r²SCAN+rVV10 with HSE06 band edges gives the SrS(100)/SiC(110) [F-43m] interface a valence-band edge of SrS above that of SiC of -0.578 eV and a conduction-band edge of SrS above that of SiC of 0.615 eV.

r²SCAN+rVV10 with HSE06 band edges predicts that the CaS(100)/SrO$_2$(001) interface has a valence-band edge of CaS above that of SrO$_2$ of 0.917 eV and a conduction-band edge of CaS above that of SrO$_2$ of -0.392 eV.